the reaction Al(CH3CH(CH2)CH3)3(g) + 1/3 [CuCl]3(g) → Cu(s) + Al(CH3CH(CH2)CH3)2Cl(g) + CH3C(CH2)CH3(g) + 1/2 H2(g) was studied in RPBE//rev-vdW-DF2 (remark: this method missed its lab check, putting depositions too far uphill), where its ΔE_elec of reaction equals -0.73 eV, its ΔG_rxn (200 °C, each gas at 1 bar) equals -1.70 eV, its ΔG_rxn (300 °C, each gas at 1 bar) equals -1.88 eV and its ΔG_rxn (400 °C, each gas at 1 bar) equals -2.05 eV.

the reaction Sc(MeCp)3(g) + SiH2Cl2(g) → ScSi(s) + 3 cyclo[C(CH2)CHCHCHCH](g) + 3/2 H2(g) + 2 HCl(g) was studied in RPBE//rev-vdW-DF2 (remark: this method missed its lab check, putting depositions too far uphill), where its ΔE_elec of reaction equals 5.89 eV, its ΔG_rxn (200 °C, each gas at 1 bar) equals 2.37 eV, its ΔG_rxn (300 °C, each gas at 1 bar) equals 1.74 eV and its ΔG_rxn (400 °C, each gas at 1 bar) equals 1.12 eV.

the reaction 1/14 Mo5Si3(s) + SiH2Cl2(g) → 5/14 MoSi2(s) + 1/2 SiCl4(g) + H2(g) was studied in optB88-vdW//rev-vdW-DF2 (remark: not checked against measurements), where its ΔE_elec of reaction equals -0.26 eV, its ΔG_rxn (200 °C, each gas at 1 bar) equals -0.43 eV, its ΔG_rxn (300 °C, each gas at 1 bar) equals -0.46 eV and its ΔG_rxn (400 °C, each gas at 1 bar) equals -0.49 eV.

the reaction 5 Mo(N(CH3)2)4(g) + 3/2 Si2H6(g) → Mo5Si3(s) + 29/2 HN(CH3)2(g) + 11/2 CH3NCH2(g) was studied in RPBE//rev-vdW-DF2 (remark: this method missed its lab check, putting depositions too far uphill), where its ΔE_elec of reaction equals -7.89 eV, its ΔG_rxn (200 °C, each gas at 1 bar) equals -17.34 eV, its ΔG_rxn (300 °C, each gas at 1 bar) equals -19.35 eV and its ΔG_rxn (400 °C, each gas at 1 bar) equals -21.34 eV.

Within optB88-vdW//rev-vdW-DF2, the reaction Ru(C6H6)(chd)(g) + AlH(CH3)2(g) → RuAl(s) + 2 C6H6(g) + 1/2 H2(g) + 2 CH4(g) (chd: 1,3-cyclohexadiene) (remark: this method missed its lab check, putting depositions too far uphill) is found to have a ΔE_elec of reaction of -4.08 eV, a ΔG_rxn (200 °C, each gas at 1 bar) of -5.40 eV, a ΔG_rxn (300 °C, each gas at 1 bar) of -5.67 eV and a ΔG_rxn (400 °C, each gas at 1 bar) of -5.93 eV.

the reaction Co(iPr-dad)2(g) + Al(CH3CH(CH2)CH3)3(g) → CoAl(s) + 3 CH3C(CH2)CH3(g) + 4 CH3CCH(g) + 4 HCN(g) + 15/2 H2(g) (iPr-dad: 1,4-diisopropyl-1,4-diazabutadiene) was studied in RPBE//rev-vdW-DF2 (remark: this method missed its lab check, putting depositions too far uphill), where its ΔE_elec of reaction equals 13.31 eV, its ΔG_rxn (200 °C, each gas at 1 bar) equals -1.05 eV, its ΔG_rxn (300 °C, each gas at 1 bar) equals -3.54 eV and its ΔG_rxn (400 °C, each gas at 1 bar) equals -6.04 eV.

the reaction 2 Ni(EtCp)2(g) + 3 AlI3(g) + 5/2 H2(g) → Ni2Al3(s) + 4 cyclo[C(CHCH3)CHCHCHCH](g) + 9 HI(g) was studied in rev-vdW-DF2 (remark: this method missed its lab check, putting depositions too far uphill), where its ΔE_elec of reaction equals 7.89 eV, its ΔG_rxn (200 °C, each gas at 1 bar) equals 3.38 eV, its ΔG_rxn (300 °C, each gas at 1 bar) equals 2.60 eV and its ΔG_rxn (400 °C, each gas at 1 bar) equals 1.82 eV.

Within r²SCAN+rVV10//rev-vdW-DF2, the deposition of TiSi₂(s) from TiI₄(g) and 6 SiH₂Cl₂(g), releasing 4 SiHCl₃(g), 2 H₂(g) and 4 HI(g) (remark: this method missed its lab check, putting depositions too far uphill) is found to have a ΔE_elec of reaction of 2.57 eV, a ΔG_rxn (200 °C, each gas at 1 bar) of 0.93 eV, a ΔG_rxn (300 °C, each gas at 1 bar) of 0.65 eV and a ΔG_rxn (400 °C, each gas at 1 bar) of 0.35 eV.

Within r²SCAN+rVV10//rev-vdW-DF2, the reaction 5 Ti(N(CH3)2)4(g) + 3 SiH4(g) → Ti5Si3(s) + 20 CH3NCH2(g) + 16 H2(g) (remark: this method missed its lab check, putting depositions too far uphill) is found to have a ΔE_elec of reaction of 29.22 eV, a ΔG_rxn (200 °C, each gas at 1 bar) of 7.39 eV, a ΔG_rxn (300 °C, each gas at 1 bar) of 3.57 eV and a ΔG_rxn (400 °C, each gas at 1 bar) of -0.28 eV.

the reaction Ni(dmap)2(g) + AlH3(N(CH3)3)(g) → NiAl(s) + 2 CH3N(CH3)CH2C(CH3)O(g) + N(CH3)3(g) + 5/2 H2(g) (dmap: 1-dimethylamino-2-propoxide) was studied in r²SCAN+rVV10//rev-vdW-DF2 (remark: this method missed its lab check, putting depositions too far uphill), where its ΔE_elec of reaction equals 0.09 eV, its ΔG_rxn (200 °C, each gas at 1 bar) equals -3.04 eV, its ΔG_rxn (300 °C, each gas at 1 bar) equals -3.61 eV and its ΔG_rxn (400 °C, each gas at 1 bar) equals -4.19 eV.

Within optB88-vdW//rev-vdW-DF2, the reaction Ir(MeCp)(chd)(g) + 12 H2O(g) → Ir(s) + C6H6(g) + 6 CO2(g) + 33/2 H2(g) (chd: 1,3-cyclohexadiene) (remark: this method missed its lab check, putting depositions too far uphill) is found to have a ΔE_elec of reaction of 3.92 eV, a ΔG_rxn (200 °C, each gas at 1 bar) of -4.51 eV, a ΔG_rxn (300 °C, each gas at 1 bar) of -5.65 eV and a ΔG_rxn (400 °C, each gas at 1 bar) of -6.84 eV.

Within RPBE//rev-vdW-DF2, the reaction Zr(N(CH3)2)4(g) + 3 Al(C2H5)3(g) → ZrAl3(s) + 4 CH3NCH2(g) + 9 C2H4(g) + 13/2 H2(g) (remark: this method missed its lab check, putting depositions too far uphill) is found to have a ΔE_elec of reaction of 10.68 eV, a ΔG_rxn (200 °C, each gas at 1 bar) of -0.85 eV, a ΔG_rxn (300 °C, each gas at 1 bar) of -2.85 eV and a ΔG_rxn (400 °C, each gas at 1 bar) of -4.85 eV.

the reaction Hf(CH3O)(MeCp)2(CH3)(g) + SiH2Cl2(g) → HfSi(s) + 2 cyclo[C(CH2)CHCHCHCH](g) + HCHO(g) + H2(g) + CH4(g) + 2 HCl(g) was studied in RPBE//rev-vdW-DF2 (remark: this method missed its lab check, putting depositions too far uphill), where its ΔE_elec of reaction equals 5.42 eV, its ΔG_rxn (200 °C, each gas at 1 bar) equals 1.66 eV, its ΔG_rxn (300 °C, each gas at 1 bar) equals 0.98 eV and its ΔG_rxn (400 °C, each gas at 1 bar) equals 0.30 eV.

WCl₅(g) + 5 SiH(CH₃)₃(g) → W(s) + 5 SiCl(CH₃)₃(g) + (5/2) H₂(g) was studied in optB88-vdW//rev-vdW-DF2 (remark: this method missed its lab check, putting depositions too far uphill), where its ΔE_elec of reaction equals -4.21 eV, its ΔG_rxn (200 °C, each gas at 1 bar) equals -4.87 eV, its ΔG_rxn (300 °C, each gas at 1 bar) equals -4.98 eV and its ΔG_rxn (400 °C, each gas at 1 bar) equals -5.11 eV.

the reaction 1/2 [RhCl(CO)2]2(g) + 1/4 [AlH(CH3)2]2(g) → Rh(s) + 1/2 Al(CH3)Cl2(g) + 2 CO(g) + 1/2 CH4(g) was studied in r²SCAN+rVV10//rev-vdW-DF2 (remark: this method missed its lab check, putting depositions too far uphill), where its ΔE_elec of reaction equals 0.50 eV.

the reaction Pt(CH3)2(cod)(g) + 29 H2O2(g) → Pt(s) + 10 CO2(g) + 38 H2O(g) (cod: 1,5-cyclooctadiene) was studied in r²SCAN+rVV10//rev-vdW-DF2 (remark: this method missed its lab check, putting depositions too far uphill), where its ΔE_elec of reaction equals -93.07 eV, its ΔG_rxn (200 °C, each gas at 1 bar) equals -105.47 eV, its ΔG_rxn (300 °C, each gas at 1 bar) equals -107.92 eV and its ΔG_rxn (400 °C, each gas at 1 bar) equals -110.30 eV.

Within rev-vdW-DF2, the reaction 2 Co(acac)2(g) + 7 Si2Cl6(g) → Co2Si(s) + 13 SiCl2(g) + 6 C2H2(g) + 8 CO(g) + 16 HCl(g) (acac: acetylacetonate) (remark: this method missed its lab check, putting depositions too far uphill) is found to have a ΔE_elec of reaction of 55.37 eV, a ΔG_rxn (200 °C, each gas at 1 bar) of 26.21 eV, a ΔG_rxn (300 °C, each gas at 1 bar) of 20.89 eV and a ΔG_rxn (400 °C, each gas at 1 bar) of 15.60 eV.

the reaction 2 Ni(iPr-dad)2(g) + 3/2 SiHCl3(g) → Ni2Si(s) + 2 iPr-dad(g) + 1/2 SiCl4(g) + 2 CH3CHCH2(g) + 2 CH2CCH2(g) + 4 HCN(g) + 7/2 H2(g) + 5/2 HCl(g) (iPr-dad: 1,4-diisopropyl-1,4-diazabutadiene) was studied in RPBE//rev-vdW-DF2 (remark: this method missed its lab check, putting depositions too far uphill), where its ΔE_elec of reaction equals 9.04 eV, its ΔG_rxn (200 °C, each gas at 1 bar) equals -2.68 eV, its ΔG_rxn (300 °C, each gas at 1 bar) equals -4.77 eV and its ΔG_rxn (400 °C, each gas at 1 bar) equals -6.87 eV.

Within RPBE//rev-vdW-DF2, the reaction Ni(acac)2(g) + 6 Zn(C2H5)2(g) → Ni(s) + 6 Zn(g) + 15 C2H4(g) + 4 CO(g) + 7 H2(g) (acac: acetylacetonate) (remark: this method missed its lab check, putting depositions too far uphill) is found to have a ΔE_elec of reaction of 16.15 eV, a ΔG_rxn (200 °C, each gas at 1 bar) of -2.17 eV, a ΔG_rxn (300 °C, each gas at 1 bar) of -5.48 eV and a ΔG_rxn (400 °C, each gas at 1 bar) of -8.78 eV.

the reaction Ru(dmbd)(CO)3(g) + 17/3 O3(g) → Ru(s) + 6 CO2(g) + 3 CO(g) + 5 H2O(g) (dmbd: 2,3-dimethylbutadiene) was studied in optB88-vdW//rev-vdW-DF2 (remark: this method missed its lab check, putting depositions too far uphill), where its ΔE_elec of reaction equals -40.01 eV, its ΔG_rxn (200 °C, each gas at 1 bar) equals -44.85 eV, its ΔG_rxn (300 °C, each gas at 1 bar) equals -45.87 eV and its ΔG_rxn (400 °C, each gas at 1 bar) equals -46.87 eV.

the reaction Co(Me-amd)2(g) + 8/3 O3(g) → Co(s) + 4 CO2(g) + 4 HCN(g) + 7 H2(g) (Me-amd: N,N'-dimethylacetamidinate) was studied in rev-vdW-DF2 (remark: this method missed its lab check, putting depositions too far uphill), where its ΔE_elec of reaction equals -12.77 eV, its ΔG_rxn (200 °C, each gas at 1 bar) equals -21.38 eV, its ΔG_rxn (300 °C, each gas at 1 bar) equals -22.85 eV and its ΔG_rxn (400 °C, each gas at 1 bar) equals -24.32 eV.

Within optB88-vdW//rev-vdW-DF2, the reaction 3 Zr(CH3)2Cp2(g) + 2 SiCl4(g) → ZrSi2(s) + 2 ZrCl4(g) + 6 C2H4(g) + 12 C2H2(g) (remark: this method missed its lab check, putting depositions too far uphill) is found to have a ΔE_elec of reaction of 27.74 eV, a ΔG_rxn (200 °C, each gas at 1 bar) of 14.59 eV, a ΔG_rxn (300 °C, each gas at 1 bar) of 12.10 eV and a ΔG_rxn (400 °C, each gas at 1 bar) of 9.62 eV.

Within RPBE//rev-vdW-DF2, the reaction Ni(EtCp)2(g) + 2/3 Si3H8(g) → NiSi2(s) + 2 cyclo[C(CHCH3)CHCHCHCH](g) + 11/3 H2(g) (remark: this method missed its lab check, putting depositions too far uphill) is found to have a ΔE_elec of reaction of -0.03 eV, a ΔG_rxn (200 °C, each gas at 1 bar) of -2.70 eV, a ΔG_rxn (300 °C, each gas at 1 bar) of -3.16 eV and a ΔG_rxn (400 °C, each gas at 1 bar) of -3.64 eV.

the reaction Co(acac)2(g) + Si2H6(g) → CoSi2(s) + 2 CH3CCH(g) + 2 HCHO(g) + 2 CO(g) + 4 H2(g) (acac: acetylacetonate) was studied in r²SCAN+rVV10//rev-vdW-DF2 (remark: this method missed its lab check, putting depositions too far uphill), where its ΔE_elec of reaction equals 7.86 eV, its ΔG_rxn (200 °C, each gas at 1 bar) equals 1.53 eV, its ΔG_rxn (300 °C, each gas at 1 bar) equals 0.39 eV and its ΔG_rxn (400 °C, each gas at 1 bar) equals -0.75 eV.

Within optB88-vdW//rev-vdW-DF2, the reaction MoF5(g) + 17/8 Si2H6(g) → MoSi2(s) + 1/4 SiF4(g) + 2 SiF2(g) + 51/8 H2(g) (remark: this method missed its lab check, putting depositions too far uphill) is found to have a ΔE_elec of reaction of -4.35 eV, a ΔG_rxn (200 °C, each gas at 1 bar) of -7.42 eV, a ΔG_rxn (300 °C, each gas at 1 bar) of -7.99 eV and a ΔG_rxn (400 °C, each gas at 1 bar) of -8.57 eV.

the reaction Ni(EtCp)2(g) → Ni(s) + 19/2 C(s) + 9/2 CH4(g) was studied in optB88-vdW//rev-vdW-DF2 (remark: this method missed its lab check, putting depositions too far uphill), where its ΔE_elec of reaction equals -5.90 eV, its ΔG_rxn (200 °C, each gas at 1 bar) equals -7.95 eV, its ΔG_rxn (300 °C, each gas at 1 bar) equals -8.33 eV and its ΔG_rxn (400 °C, each gas at 1 bar) equals -8.68 eV.

Within r²SCAN+rVV10//rev-vdW-DF2, the reaction 4 W(s) + N2H4(g) → 2 W2N(s) + 2 H2(g) (remark: not checked against measurements) is found to have a ΔE_elec of reaction of -1.61 eV, a ΔG_rxn (200 °C, each gas at 1 bar) of -2.46 eV, a ΔG_rxn (300 °C, each gas at 1 bar) of -2.54 eV and a ΔG_rxn (400 °C, each gas at 1 bar) of -2.63 eV.

the reaction MoO2Br2(g) + 9/2 N2H4(g) → MoN(s) + Br2(g) + 7 H2(g) + 4 N2(g) + 2 H2O(g) was studied in RPBE//rev-vdW-DF2 (remark: this method missed its lab check, putting depositions too far uphill), where its ΔE_elec of reaction equals -0.43 eV, its ΔG_rxn (200 °C, each gas at 1 bar) equals -7.24 eV, its ΔG_rxn (300 °C, each gas at 1 bar) equals -8.28 eV and its ΔG_rxn (400 °C, each gas at 1 bar) equals -9.34 eV.

the reaction HfCl₄(g) + 8 SiH₃Cl(g) → HfSi₂(s) + 6 SiCl₂(g) + 12 H₂(g), per HfCl₄ consumed was studied in r²SCAN+rVV10//rev-vdW-DF2 (remark: this method missed its lab check, putting depositions too far uphill), where its ΔE_elec of reaction equals 10.56 eV, its ΔG_rxn (200 °C, each gas at 1 bar) equals 4.72 eV, its ΔG_rxn (300 °C, each gas at 1 bar) equals 3.64 eV and its ΔG_rxn (400 °C, each gas at 1 bar) equals 2.55 eV.

Within optB88-vdW//rev-vdW-DF2, the reaction 22 TiSi(s) + Ti(CH3)2Cp2(g) → 11 TiSi2(s) + 12 TiC(s) + 8 H2(g) (remark: this method missed its lab check, putting depositions too far uphill) is found to have a ΔE_elec of reaction of -5.86 eV, a ΔG_rxn (200 °C, each gas at 1 bar) of -11.59 eV, a ΔG_rxn (300 °C, each gas at 1 bar) of -12.38 eV and a ΔG_rxn (400 °C, each gas at 1 bar) of -13.19 eV.

Within r²SCAN+rVV10//rev-vdW-DF2, the reaction Ti(N(CH3)2)3Cp(g) + 13 AlH(CH3)2(g) → Al3Ti(s) + Al(CH3)2Cp(g) + 9 Al(CH3)3(g) + 3 HCN(g) + 19/2 H2(g) (remark: this method missed its lab check, putting depositions too far uphill) is found to have a ΔE_elec of reaction of 0.38 eV, a ΔG_rxn (200 °C, each gas at 1 bar) of -4.97 eV, a ΔG_rxn (300 °C, each gas at 1 bar) of -5.94 eV and a ΔG_rxn (400 °C, each gas at 1 bar) of -6.91 eV.

Within r²SCAN+rVV10//rev-vdW-DF2, the reaction 3/2 Mo2N(s) + MoOCl4(g) → 2 MoCl2(s) + 1/2 MoO2(s) + 3/2 MoN(s) (remark: this method missed its lab check, putting depositions too far uphill) is found to have a ΔE_elec of reaction of -3.51 eV, a ΔG_rxn (200 °C, each gas at 1 bar) of -2.23 eV, a ΔG_rxn (300 °C, each gas at 1 bar) of -1.98 eV and a ΔG_rxn (400 °C, each gas at 1 bar) of -1.73 eV.